formula; symmetry; method; DOS near EF (about ±0.4 eV) [states/eV per atom]
TaNbN; P4/nmm; r2SCAN+SOC; 0.559